DFT results

hexagonal Zr5CuBi3 intermetallic in P63/mcm, (10-10) surface / the study of adsorption in BEEF-vdW (on RPBE's structures) / σ_BEEF-vdW(ΔE_ads(H)): 0.08 eV
Hf5TiN6 in C2/m, (131) surface / the study of adsorption in BEEF-vdW (on RPBE's structures) / σ_BEEF-vdW(ΔE_ads(H)): 0.21 eV
NiSb2 in Pnnm, (101) surface / the study of adsorption in BEEF-vdW (on RPBE's structures) / σ_BEEF-vdW(ΔE_ads(H)): 0.16 eV / σ_BEEF-vdW(ΔE_ads(S)): 0.13 eV / Bayesian error estimate (BEEF-vdW) for the difference in hydrogen and sulfur adsorption energies: 0.11 eV
tetragonal CoIn3 intermetallic in P42/mnm, (111) surface / the study of adsorption in BEEF-vdW (on RPBE's structures) / σ_BEEF-vdW(ΔE_ads(H)): 0.09 eV / Bayesian error estimate for the OH adsorption energy (BEEF-vdW): 0.15 eV / Bayesian error estimate (BEEF-vdW) for the difference in hydrogen and OH adsorption energies: 0.18 eV
BaMn2As2 in I4/mmm, (001) surface / the study of adsorption in BEEF-vdW (on RPBE's structures) / σ_BEEF-vdW(ΔE_ads(H)): 0.17 eV / σ_BEEF-vdW(ΔE_ads(N)): 0.21 eV / Bayesian error estimate (BEEF-vdW) for the difference in hydrogen and nitrogen adsorption energies: 0.17 eV
orthorhombic CoPd2Te2 (cobalt palladium telluride) in Ibam, (010) surface / the study of adsorption in BEEF-vdW (on RPBE's structures) / σ_BEEF-vdW(ΔE_ads(H)): 0.09 eV / σ_BEEF-vdW(ΔE_ads(S)): 0.12 eV / Bayesian error estimate (BEEF-vdW) for the difference in hydrogen and sulfur adsorption energies: 0.09 eV
orthorhombic Zr2Co2Pb intermetallic in Cmmm, (010) surface / the study of adsorption in BEEF-vdW (on RPBE's structures) / σ_BEEF-vdW(ΔE_ads(H)): 0.05 eV
Pd6Au5As in P4mm, (113) surface, slab: large / the study of adsorption in BEEF-vdW (on RPBE's structures) / σ_BEEF-vdW(ΔE_ads(H)): 0.11 eV / Bayesian error estimate for the OOH adsorption energy (BEEF-vdW): 0.42 eV / Bayesian error estimate (BEEF-vdW) for the difference in hydrogen and OOH adsorption energies: 0.40 eV
HfTaSi in I4/mmm, (001) surface / the study of adsorption in BEEF-vdW (on RPBE's structures) / σ_BEEF-vdW(ΔE_ads(H)): 0.17 eV
CrFeCo4Al2 in R-3m, (01-18) surface / the study of adsorption in BEEF-vdW (on RPBE's structures) / σ_BEEF-vdW(ΔE_ads(H)): 0.09 eV / Bayesian error estimate for the CO adsorption energy (BEEF-vdW): 0.12 eV / Bayesian error estimate (BEEF-vdW) for the difference in hydrogen and CO adsorption energies: 0.10 eV
hexagonal Zr5BSb3(10-10) slab in P63/mcm / the study of adsorption in BEEF-vdW (on RPBE's structures) / σ_BEEF-vdW(ΔE_ads(H)): 0.07 eV / Bayesian error estimate for the OH adsorption energy (BEEF-vdW): 0.23 eV / Bayesian error estimate (BEEF-vdW) for the difference in hydrogen and OH adsorption energies: 0.17 eV
tetragonal Th2Au2In intermetallic in P4/mbm, (201) surface / the study of adsorption in BEEF-vdW (on RPBE's structures) / σ_BEEF-vdW(ΔE_ads(H)): 0.11 eV / Bayesian error estimate for the CO adsorption energy (BEEF-vdW): 0.28 eV / Bayesian error estimate (BEEF-vdW) for the difference in hydrogen and CO adsorption energies: 0.21 eV